Calculated properties

* ZrNiGa23Al8Sb32 [Cm]: r2SCAN+rVV10 energy of formation -0.17 eV/atom
* CaO2 [#15]: r2SCAN+rVV10 energy of formation -2.23 eV/atom; vs experiment: CaO2 (I4/mmm): formation enthalpy = -659.4 kJ/mol (298 K)
* NdO4Pa [#141]: DFT (r2SCAN) density 8.91 g/cm³, energy above competing phases 23 meV/atom
* AgAlBeTe3 [#20], carriers: holes: HSE06 with spin-orbit coupling where it matters, averaged at 300 K, over all directions mean hole mass in HSE06 0.47 mₑ
* Li10Lu10O19 [C2]: DFT (r2SCAN) electronic permittivity by r2SCAN 4.03
* Cl2Li4O [#139]: DFT (r2SCAN) volume 13.2 Å³/atom
* Mo3Ni2O11 [#2], (0 0 1) face: r2SCAN+U+rVV10 surface energy 0.45 J/m2
* Al2CeLaO6 [#155]: r2SCAN+U (remark: the magnetic order is undecided) net moment 0.10 μB/atom
* MoNbSe [#129]: rev-vdW-DF2 energy of formation -0.40 eV/atom
* benitoite-type Ge3O9TaTl, (0001) face: DFT (r2SCAN) semilocal ionisation energy 6.87 eV, semilocal electron affinity 2.47 eV
* Dy2Mn2O7 pyrochlore: DFT (r2SCAN) bulk modulus 216 GPa
* As2CdMgSeSr2 [#160]: DFT (r2SCAN) density 4.76 g/cm³, energy above competing phases -3 meV/atom, cohesive energy 3.47 eV/atom
* ScH2I [P21/c], (100) surface: DFT (r2SCAN) ionization energy 6.32 eV
* FeMg [#191]: DFT (PBEsol) bulk modulus 67 GPa
* CdF3In [#129]: r2SCAN+rVV10 density 6.24 g/cm³, energy above competing phases -2 meV/atom, cohesive energy 3.61 eV/atom
* Ni4C [Pmma], (001) surface: DFT (r2SCAN) work function 5.39 eV
* Ba6O14Ru3 [#143]: DFT (r2SCAN) volume 17.9 Å³/atom
* N5Nb4 [#87], (0 0 1) face: DFT (r2SCAN) (remark: on (001), with the saddle 0.27 eV below the gas) barrier to splitting gaseous NH3 in r2SCAN 0.00 eV
* Y4Si2O7N2 [P21/c]: hybrid DFT (HSE06) calculated least direct gap 5.24 eV
* Si4Th5 [#191]: DFT (r2SCAN) net moment 0.00 μB/atom
* NbO3Tl [#227]: DFT (r2SCAN) density 7.55 g/cm³, cohesive energy 5.71 eV/atom
* NaNi17CuIn36Sn5 [P1]: DFT (r2SCAN) volume 19.5 Å³/atom
* TiReB3 [Cmcm]: DFT (PBEsol) bulk modulus 314 GPa
* Cs3K(TeO3)2 [P-3]: r2SCAN+rVV10 volume 23.4 Å³/atom
* GaO4V [#137]: DFT (r2SCAN) energy of formation -2.30 eV/atom
* Ga4BN5 [P-4m2], (201) surface: DFT (r2SCAN) (remark: may be polar) surface energy 1.95 J/m2
* GdAg16Cd7InSn7Te16Se16 [Cmm2]: r2SCAN+rVV10 (remark: the magnetic order is undecided) largest atomic moment 6.98 μB, magnetisation 0.04 T, lead of parallel spins over the best other order 0.0 meV per magnetic atom
* Cd2In2Te5 [#5]: r2SCAN+rVV10 calculated band gap 1.15 eV
* BiCuMo3O12 [#14]: DFT (r2SCAN) density 4.31 g/cm³, energy above competing phases 58 meV/atom, cohesive energy 5.09 eV/atom
* La14O31Zn10 [#6]: r2SCAN+U density 6.70 g/cm³
* Sr3Ag2S4 [R-3m]: r2SCAN+rVV10 volume 24.3 Å³/atom
* CoGa2Rh [#225], (2 1 0) face: DFT (PBEsol) work function 4.59 eV